DFT results

DFT-r2SCAN run on Y3ScS8 (P1) finished: mean separation ⟨d⟩ between scandium and its 7 closest neighbors = 2.701 Å